| crystal | system | functional | remark | result |
|---|---|---|---|---|
| low-density a-InGaZnO4 (ρ = 5.24 g/cm³) | O atom (bonded to 2 In and 1 Zn; 3.96 Å from the defect) at interstitial H (charge +1; as a hydroxyl; nearest metals Ga at 2.4 Å, Ga at 2.6 Å, In at 2.8 Å, In at 3.1 Å and Zn at 3.3 Å) | HSE06 on r2SCAN geometries | such values missed their lab check; a learned potential made the glass; includes a lasting rearrangement of the glass | quadrupole coupling C_Q of ¹⁷O 6.00 MHz |
| amorphous indium gallium zinc oxide with an atomic ratio of In:Ga:Zn = 3:2:1 | O atom (bonded to 2 In and 2 Zn; 3.38 Å from the defect) at interstitial H (charge -1; as H on metal; nearest metals Ga at 1.6 Å, Ga at 2.9 Å, In at 3.0 Å, Zn at 3.5 Å and Ga at 3.5 Å) | LAK on r2SCAN geometries | such values missed their lab check; a learned potential made the glass; usually not the lowest form at this charge | quadrupole coupling C_Q of ¹⁷O 2.66 MHz |
| amorphous indium gallium zinc oxide with an atomic ratio of In:Ga:Zn = 10:1:1 | O atom (bonded to 4 In at 2.12 to 2.26 Å), defect-free, quenched sample 7 | r2SCAN with semicore states | such values missed their lab check; a learned potential made the glass | quadrupole coupling C_Q of ¹⁷O 1.80 MHz |
| amorphous gallium-zinc oxide (2:1 Ga:Zn) | O atom (bonded to 1 Ga and 2 Zn; 2.82 Å from the defect) (the higher in coupling of 2 such) at an O vacancy holding two H (charge 0; as two H on metals; the missing O was bonded to 2 Ga and 1 Zn; nearest metals Ga at 2.0 Å, Zn at 2.0 Å, Ga at 2.3 Å, Ga at 3.2 Å and Ga at 3.2 Å) | r2SCAN | such values missed their lab check; a learned potential made the glass | quadrupole coupling C_Q of ¹⁷O 5.40 MHz; field-gradient asymmetry η 0.47 |
| amorphous indium-gallium oxide (1:5 In:Ga) | O atom (bonded to 1 In and 2 Ga; 2.21 Å from the defect) (the lower in coupling of 2 such) at an O vacancy (charge +2; the missing O was bonded to 3 Ga; nearest metals Ga at 1.8 Å, Ga at 1.9 Å, Ga at 3.3 Å, Ga at 3.5 Å and Ga at 3.6 Å) | r2SCAN | such values missed their lab check; a learned potential made the glass; includes a lasting rearrangement of the glass; the sign means little, as η is near 1 | quadrupole coupling C_Q of ¹⁷O -3.11 MHz; field-gradient asymmetry η 0.97 |
| amorphous In-Ga oxide (In:Ga = 2:1) | O atom (bonded to 4 In; 2.52 Å from the defect) at interstitial H (charge -1; as H on metal; nearest metals Ga at 1.6 Å, In at 2.1 Å, In at 2.6 Å, In at 3.2 Å and In at 3.5 Å) | r2SCAN | such values missed their lab check; a learned potential made the glass; usually not the lowest form at this charge | quadrupole coupling C_Q of ¹⁷O -2.39 MHz; field-gradient asymmetry η 0.79 |
| amorphous indium-zinc oxide (5:1 In:Zn) | O atom (bonded to 3 In and 1 Zn; 3.85 Å from the defect) at an O vacancy (charge +2; the missing O was bonded to 2 In and 1 Zn; nearest metals Zn at 2.3 Å, In at 2.3 Å, In at 2.5 Å, Zn at 3.0 Å and Zn at 3.1 Å) | LAK on r2SCAN geometries | such values missed their lab check; a learned potential made the glass | quadrupole coupling C_Q of ¹⁷O 1.97 MHz |
| amorphous indium gallium zinc oxide with an atomic ratio of In:Ga:Zn = 3:1:1 | O atom (bonded to 3 In and 1 Zn; 3.07 Å from the defect) at an O vacancy holding one H (charge +1; as H on metal; the missing O was bonded to 2 In and 2 Zn; nearest metals Zn at 1.9 Å, Zn at 1.9 Å, In at 2.1 Å, In at 2.5 Å and Zn at 3.7 Å) | LAK on r2SCAN geometries | such values missed their lab check; a learned potential made the glass | quadrupole coupling C_Q of ¹⁷O 0.98 MHz |
| amorphous indium-gallium oxide (3:1 In:Ga) | O atom (bonded to 2 In and 1 Ga; 3.01 Å from the defect) at an O vacancy with one H 2.6 Å away (charge -1; as H on metal; the missing O was bonded to 3 In; the metals nearest to the vacant site are In at 1.6 Å, In at 2.2 Å, In at 2.5 Å, In at 2.8 Å and Ga at 3.0 Å) | HSE06 on r2SCAN geometries | such values missed their lab check; a learned potential made the glass; it may ionize in a larger cell; metals trap two of the electrons, and in HSE06 such forms are almost never as stable as charge +1 | quadrupole coupling C_Q of ¹⁷O 4.86 MHz |
| amorphous gallium-zinc oxide (5:1 Ga:Zn) | O atom (bonded to 1 Ga and 2 Zn; 3.99 Å from the defect) at interstitial H (charge +1; as a hydroxyl; nearest metals Ga at 2.4 Å, Ga at 2.5 Å, Ga at 2.5 Å, Zn at 3.0 Å and Ga at 3.1 Å) | r2SCAN | such values missed their lab check; a learned potential made the glass | quadrupole coupling C_Q of ¹⁷O 4.66 MHz; field-gradient asymmetry η 0.85 |
| amorphous Ga-Zn oxide (Ga:Zn = 1:2) | O atom (bonded to 1 Ga and 2 Zn at 1.82 to 1.97 Å), defect-free, quenched sample 6 | r2SCAN with semicore states | such values missed their lab check; a learned potential made the glass | quadrupole coupling C_Q of ¹⁷O 3.80 MHz |
| amorphous indium-zinc oxide (1:1 In:Zn) | O atom (bonded to 3 In and 2 Zn at 2.06 to 2.31 Å), defect-free, quenched sample 6 | r2SCAN with semicore states | such values missed their lab check; a learned potential made the glass | quadrupole coupling C_Q of ¹⁷O -0.57 MHz |
| amorphous indium gallium zinc oxide with an atomic ratio of In:Ga:Zn = 1:3:2 | O atom (bonded to 1 In, 2 Ga and 1 Zn; 3.02 Å from the defect) at interstitial H (charge +1; as a hydroxyl; nearest metals Zn at 2.5 Å, Zn at 2.5 Å, In at 2.6 Å, In at 2.7 Å and In at 2.8 Å) | LAK on r2SCAN geometries | such values missed their lab check; a learned potential made the glass | quadrupole coupling C_Q of ¹⁷O -1.03 MHz |
| amorphous In-Zn oxide (In:Zn = 2:1) | O atom (bonded to 2 In and 2 Zn; 3.79 Å from the defect) at an O vacancy (charge 0; the missing O was bonded to 3 In and 1 Zn; nearest metals Zn at 1.8 Å, In at 1.8 Å, In at 2.5 Å, In at 2.7 Å and Zn at 3.8 Å) | LAK on r2SCAN geometries | such values missed their lab check; a learned potential made the glass | quadrupole coupling C_Q of ¹⁷O -3.13 MHz |
| amorphous indium gallium zinc oxide with an atomic ratio of In:Ga:Zn = 2:1:3 | O atom (bonded to 3 In and 1 Zn; 2.85 Å from the defect) at an O vacancy holding one H (charge +1; as H on metal; the missing O was bonded to 2 In and 2 Zn; nearest metals Zn at 1.8 Å, In at 2.0 Å, In at 2.5 Å, Zn at 2.7 Å and In at 3.5 Å) | r2SCAN | such values missed their lab check; a learned potential made the glass | quadrupole coupling C_Q of ¹⁷O 1.79 MHz; field-gradient asymmetry η 0.70 |
| amorphous indium gallium zinc oxide with an atomic ratio of In:Ga:Zn = 5:1:6 | O atom (bonded to 2 In and 2 Zn; 2.98 Å from the defect) at an O vacancy holding two H (charge +2; as one H on metal and a hydroxyl; the missing O was bonded to 4 Zn; nearest metals Zn at 1.9 Å, Zn at 1.9 Å, Zn at 2.0 Å, Zn at 2.0 Å and Ga at 3.6 Å) | HSE06 on r2SCAN geometries | such values missed their lab check; a learned potential made the glass | quadrupole coupling C_Q of ¹⁷O -2.00 MHz |
| amorphous In-Ga-Zn oxide (In:Ga:Zn = 2:3:1) | O atom (bonded to 3 Ga; 2.78 Å from the defect) at an O vacancy (charge 0; the missing O was bonded to 1 In and 2 Ga; nearest metals In at 1.3 Å, Ga at 1.8 Å, Ga at 2.4 Å, In at 3.3 Å and Zn at 3.5 Å) | HSE06 on r2SCAN geometries | such values missed their lab check; a learned potential made the glass | quadrupole coupling C_Q of ¹⁷O 5.51 MHz |
| amorphous In-Ga-Zn oxide (In:Ga:Zn = 1:2:1) | O atom (of a hydroxyl; neighbours In at 2.20 Å (which has 5 O), In at 2.20 Å (6 O), Ga at 2.29 Å (5 O); H at 0.994 Å; 0.99 Å from the defect) at interstitial H (charge -1; as a hydroxyl; nearest metals In at 2.6 Å, In at 2.6 Å, Ga at 2.7 Å, Ga at 2.8 Å and Ga at 3.0 Å) | HSE06 on r2SCAN geometries | such values missed their lab check; a learned potential made the glass; metals trap two of the electrons, and in HSE06 such forms are almost never as stable as charge +1; includes a lasting rearrangement of the glass; the sign means little, as η is near 1 | quadrupole coupling C_Q of ¹⁷O -4.34 MHz; field-gradient asymmetry η 0.95 |
| amorphous indium-zinc oxide (1:2 In:Zn) | O atom (bonded to 1 In and 3 Zn; to 2 In and 2 Zn without the defect; 2.64 Å from the defect) at interstitial H (charge -1; as a hydroxyl; nearest metals Zn at 2.2 Å, Zn at 2.4 Å, Zn at 2.5 Å, In at 2.7 Å and In at 2.7 Å) | LAK on r2SCAN geometries | such values missed their lab check; a learned potential made the glass; metals trap two of the electrons, and in HSE06 such forms are almost never as stable as charge +1; includes a lasting rearrangement of the glass | quadrupole coupling C_Q of ¹⁷O 2.96 MHz |
| a-Ga2O3 | O atom (bonded to 3 Ga; 2.72 Å from the defect) at an O vacancy holding two H (charge 0; as two H on metals; the missing O was bonded to 3 Ga; nearest metals Ga at 1.8 Å, Ga at 1.9 Å, Ga at 2.0 Å, Ga at 2.8 Å and Ga at 3.2 Å) | LAK on r2SCAN geometries | such values missed their lab check; a learned potential made the glass | quadrupole coupling C_Q of ¹⁷O 3.01 MHz |
| amorphous In-Ga oxide (In:Ga = 1:1) | O atom (bonded to 2 In and 1 Ga; 3.47 Å from the defect) at interstitial H (charge +1; as a hydroxyl; nearest metals In at 2.5 Å, Ga at 2.5 Å, Ga at 2.7 Å, Ga at 3.1 Å and Ga at 3.1 Å) | LAK on r2SCAN geometries | such values missed their lab check; a learned potential made the glass; includes a lasting rearrangement of the glass | quadrupole coupling C_Q of ¹⁷O 4.54 MHz |
| a-In2O3 | O atom (bonded to 3 In; 2.68 Å from the defect) at an O vacancy holding one H (charge +1; as H on metal; the missing O was bonded to 4 In; nearest metals In at 2.3 Å, In at 2.4 Å, In at 2.5 Å, In at 2.6 Å and In at 3.5 Å) | r2SCAN | such values missed their lab check; a learned potential made the glass | quadrupole coupling C_Q of ¹⁷O 4.27 MHz; field-gradient asymmetry η 0.77 |
| amorphous gallium-zinc oxide (1:5 Ga:Zn) | O atom (bonded to 2 Ga and 1 Zn; 3.84 Å from the defect) at interstitial H (charge -1; as a hydroxyl; nearest metals Zn at 2.5 Å, Zn at 2.5 Å, Zn at 3.3 Å, Zn at 3.4 Å and Zn at 3.6 Å) | HSE06 on r2SCAN geometries | such values missed their lab check; a learned potential made the glass; it may ionize in a larger cell; metals trap two of the electrons, and in HSE06 such forms are almost never as stable as charge +1 | quadrupole coupling C_Q of ¹⁷O 4.78 MHz |
| amorphous indium gallium zinc oxide with an atomic ratio of In:Ga:Zn = 1:3:6 | O atom (bonded to 4 Zn; 3.43 Å from the defect) at an O vacancy with one H 2.9 Å away (charge -1; as H on metal; the missing O was bonded to 1 Ga and 3 Zn; the metals nearest to the vacant site are Zn at 1.7 Å, Ga at 1.7 Å, Zn at 1.7 Å, Zn at 2.6 Å and Zn at 2.9 Å) | LAK on r2SCAN geometries | such values missed their lab check; a learned potential made the glass; metals trap two of the electrons, and in HSE06 such forms are almost never as stable as charge +1; the sign means little, as η is near 1 | quadrupole coupling C_Q of ¹⁷O 1.20 MHz |
| amorphous indium-gallium oxide (1:2 In:Ga) | O atom (bonded to 1 In and 2 Ga; 3.96 Å from the defect) at an O vacancy (charge +2; the missing O was bonded to 3 Ga; nearest metals Ga at 2.2 Å, Ga at 2.6 Å, Ga at 2.6 Å, Ga at 3.1 Å and Ga at 3.2 Å) | HSE06 on r2SCAN geometries | such values missed their lab check; a learned potential made the glass; includes a lasting rearrangement of the glass | quadrupole coupling C_Q of ¹⁷O 5.14 MHz |
| amorphous indium-zinc oxide (1:5 In:Zn) | O atom (bonded to 2 In and 2 Zn; 3.15 Å from the defect) at interstitial H (charge -1; as H on metal; nearest metals Zn at 1.6 Å, In at 1.9 Å, Zn at 2.2 Å, Zn at 3.1 Å and In at 3.2 Å) | r2SCAN | such values missed their lab check; a learned potential made the glass; usually not the lowest form at this charge; includes a lasting rearrangement of the glass | quadrupole coupling C_Q of ¹⁷O -3.29 MHz; field-gradient asymmetry η 0.16 |
| amorphous In-Ga-Zn oxide (In:Ga:Zn = 4:1:1) | O atom (bonded to 4 In; 3.39 Å from the defect) at an O vacancy (charge +2; the missing O was bonded to 4 In; nearest metals In at 2.0 Å, In at 2.6 Å, In at 2.6 Å, In at 2.7 Å and In at 3.6 Å) | r2SCAN | such values missed their lab check; a learned potential made the glass; includes a lasting rearrangement of the glass | quadrupole coupling C_Q of ¹⁷O -2.25 MHz; field-gradient asymmetry η 0.60 |
| amorphous In-Ga-Zn oxide (In:Ga:Zn = 1:4:1) | O atom (bonded to 3 In and 1 Ga; 3.48 Å from the defect) at an O vacancy holding one H (charge -1; as H on metal; the missing O was bonded to 1 In, 2 Ga and 1 Zn; nearest metals Zn at 2.1 Å, In at 2.2 Å, Ga at 2.2 Å, Ga at 2.8 Å and Zn at 3.1 Å) | LAK on r2SCAN geometries | such values missed their lab check; a learned potential made the glass; it may ionize in a larger cell; metals trap two of the electrons, and in HSE06 such forms are almost never as stable as charge +1 | quadrupole coupling C_Q of ¹⁷O 2.78 MHz |